At the PBEsol level, a neutral Al antisite on the Ag site in AgAl6 (C2/m) (28-atom cell) shows a mean outward relaxation of the nearest neighbours around the defect of -0.010 Å and a maximum change in position of a host atom of 0.029 Å.
At the PBEsol level, a neutral Si-on-Ge antisite (site 3 of 4) in Ge2Si5 (Imm2) (28-atom cell) shows a mean outward relaxation of the nearest neighbours around the defect of -0.033 Å and a maximum change in position of a host atom of 0.033 Å.
At the PBEsol level, a neutral Pt antisite on the Cu site (next to 8 Cu and 4 Pt) in PtCu4 (Immm) (35-atom cell) shows a mean outward relaxation of the nearest neighbours around the defect of 0.039 Å and a maximum change in position of a host atom of 0.077 Å.
At the PBE level, a neutral N vacancy (site 3 of 3) in Hf5N5O2 (C2/m) (36-atom cell) shows a mean outward relaxation of the nearest neighbours around the defect of 0.072 Å and a maximum change in position of a host atom of 0.170 Å.
According to PBE+D3(BJ), a neutral Se monovacancy (site 1 of 2) in 4H-tin diselenide (under -3% of biaxial strain in the (0001) plane, 24-atom cell) has a mean outward relaxation of the nearest neighbours around the defect of -0.007 Å and a maximum change in position of a host atom of 0.551 Å.
According to PBEsol, a neutral O monovacancy (next to 1 Ge, 1 Si and 1 Sn) in SnGeSi2O8 (C2/m) (36-atom cell) has a mean outward relaxation of the nearest neighbours around the defect of -0.049 Å and a maximum change in position of a host atom of 0.228 Å.
According to PBEsol, a neutral Ge monovacancy in ordered Ge1.5Si1.5N4 (R3) (28-atom cell) has a mean outward relaxation of the nearest neighbours around the defect of 0.001 Å and a maximum change in position of a host atom of 0.124 Å.
At the PBEsol level, a neutral Sb-on-As antisite in InGaAsSb (Pmm2) (32-atom cell) shows a mean outward relaxation of the nearest neighbours around the defect of 0.141 Å and a maximum change in position of a host atom of 0.144 Å.
According to PBE, a neutral In monovacancy (site 1 of 3) in ordered In0.75Ga0.25N (P3m1) (32-atom cell) has a mean outward relaxation of the nearest neighbours around the defect of 0.167 Å and a maximum change in position of a host atom of 0.199 Å.
According to PBE, a neutral Ga monovacancy in calcite-type gallium borate (40-atom cell) has a mean outward relaxation of the nearest neighbours around the defect of 0.141 Å and a maximum change in position of a host atom of 0.157 Å.
At the PBE level, a neutral Ti-on-Pt antisite (next to 11 Pt and 1 Ti) in TiPt8 (I4/mmm) (27-atom cell) shows a mean outward relaxation of the nearest neighbours around the defect of -0.035 Å and a maximum change in position of a host atom of 0.102 Å.
According to PBEsol, a neutral Ru antisite on the Co site in Y2Ru3Co (R-3m) (24-atom cell) has a mean outward relaxation of the nearest neighbours around the defect of 0.043 Å and a maximum change in position of a host atom of 0.044 Å.
At the PBE level, a neutral Hf monovacancy in scheelite hafnium germanate (24-atom cell) shows a mean outward relaxation of the nearest neighbours around the defect of 0.208 Å and a maximum change in position of a host atom of 0.458 Å.
According to PBEsol, a neutral Al monovacancy (next to 4 As) in Ga2Al2PAs3 (P1) (32-atom cell) has a mean outward relaxation of the nearest neighbours around the defect of -0.303 Å and a maximum change in position of a host atom of 0.322 Å.
At the PBEsol level, a neutral Ru vacancy in B2 RuAl (Pm-3m) (32-atom cell) shows a mean outward relaxation of the nearest neighbours around the defect of 0.005 Å and a maximum change in position of a host atom of 0.011 Å.
At the PBE level, a neutral O vacancy (next to 1 Ge and 2 Sn) in SnGeO4 (Cmmm) (24-atom cell) shows a mean outward relaxation of the nearest neighbours around the defect of -0.085 Å and a maximum change in position of a host atom of 0.180 Å.
According to r2SCAN, a neutral Cd antisite on the Zn site in Mg2CdZnO4 (P4/mmm) (32-atom cell) has a mean outward relaxation of the nearest neighbours around the defect of 0.108 Å and a maximum change in position of a host atom of 0.120 Å.
At the PBE level, a neutral In-on-Cu antisite in delafossite CuInO2 (R-3m) (under -2% of biaxial strain in the (0001) plane, 28-atom cell) shows a mean outward relaxation of the nearest neighbours around the defect of 0.153 Å and a maximum change in position of a host atom of 0.157 Å.
At the PBEsol level, a neutral Ge vacancy (next to 3 Ge and 1 Si) in Ge2Si3 (C2/m) (30-atom cell) shows a mean outward relaxation of the nearest neighbours around the defect of -0.366 Å and a maximum change in position of a host atom of 0.434 Å.
At the PBEsol level, a neutral O monovacancy (site 1 of 3) in ordered Sn0.75Ge0.25O2 (Immm) (24-atom cell) shows a mean outward relaxation of the nearest neighbours around the defect of -0.158 Å and a maximum change in position of a host atom of 0.559 Å.
At the r2SCAN+D3(BJ) level, a neutral S antisite on the Sn site in HfSnTe3S (Pm) (24-atom cell) shows a mean outward relaxation of the nearest neighbours around the defect of -0.131 Å and a maximum change in position of a host atom of 0.337 Å.
At the PBEsol level, a neutral S vacancy (site 2 of 5) in CdZn4S5 (Cm) (30-atom cell) shows a mean outward relaxation of the nearest neighbours around the defect of -0.238 Å and a maximum change in position of a host atom of 0.589 Å.
According to r2SCAN, a neutral Cs monovacancy (4-fold site) in cesium selenide (Pnma) (24-atom cell) has a mean outward relaxation of the nearest neighbours around the defect of 0.147 Å and a maximum change in position of a host atom of 0.427 Å.
According to PBE, a neutral P monovacancy (site 3 of 3) in ordered InP0.5As0.5 (Pmm2) (24-atom cell) has a mean outward relaxation of the nearest neighbours around the defect of -0.092 Å and a maximum change in position of a host atom of 0.912 Å.
According to PBEsol, a neutral Nb vacancy in TaNb2N3 (R32) (under -1% of biaxial strain in the (0001) plane, 24-atom cell) has a mean outward relaxation of the nearest neighbours around the defect of 0.099 Å and a maximum change in position of a host atom of 0.101 Å.
According to r2SCAN, a neutral Li monovacancy in LiHg3 (P6_3/mmc) (24-atom cell) has a mean outward relaxation of the nearest neighbours around the defect of -0.029 Å and a maximum change in position of a host atom of 0.060 Å.
At the PBEsol level, a neutral Si monovacancy in WGeSi (I4mm) (27-atom cell) shows a mean outward relaxation of the nearest neighbours around the defect of -0.016 Å and a maximum change in position of a host atom of 0.218 Å.
At the PBE level, a neutral Al-on-Ga antisite in In2GaAlO6 (R3) (40-atom cell) shows a mean outward relaxation of the nearest neighbours around the defect of -0.059 Å and a maximum change in position of a host atom of 0.071 Å.
According to PBEsol, a neutral Te vacancy (next to 2 Ge and 4 Sn) in SnGeTe2 (P4/mmm) (32-atom cell) has a mean outward relaxation of the nearest neighbours around the defect of -0.155 Å and a maximum change in position of a host atom of 0.273 Å.
According to PBE, a neutral Co-on-Au antisite in Zr4CoAu (I422) (24-atom cell) has a mean outward relaxation of the nearest neighbours around the defect of -0.106 Å and a maximum change in position of a host atom of 0.138 Å.
According to PBE, a neutral S-on-Pb antisite (site 2 of 3) in Pb5S4Te (C2/m) (30-atom cell) has a mean outward relaxation of the nearest neighbours around the defect of -0.031 Å and a maximum change in position of a host atom of 0.539 Å.
According to LDA, a neutral C monovacancy (next to 4 C) in GeC7 (P-43m) (32-atom cell) has a mean outward relaxation of the nearest neighbours around the defect of 0.049 Å and a maximum change in position of a host atom of 0.291 Å.